Simulation summary

Ag2GeS3 (100) [Cmc2_1] on BPO4 (100) [I-4]
functional: r2SCAN+rVV10 with HSE06 band edges
Ev(Ag2GeS3) - Ev(BPO4): 5.90 eV
Ec(Ag2GeS3) - Ec(BPO4): -2.12 eV

P-3m1 SnSe2(0001) on P63/mmc MoSe2(0001), fit 2
functional: r2SCAN+rVV10 with HSE06 band edges
Ev(SnSe2) - Ev(MoSe2): -0.805 eV
Ec(SnSe2) - Ec(MoSe2): -0.938 eV

RbAgO (100) [I4/mmm] on Si (111) [Fd-3m], lattice match 2
functional: r2SCAN+rVV10 with HSE06 band edges
Ev(RbAgO) - Ev(Si): -0.606 eV
Ec(RbAgO) - Ec(Si): 1.16 eV

BaZnF4 (110) [Cmc2_1] on SnO2 (101) [P4_2/mnm]
functional: r2SCAN+rVV10 with HSE06 band edges
Ev(BaZnF4) - Ev(SnO2): -1.15 eV
Ec(BaZnF4) - Ec(SnO2): 3.17 eV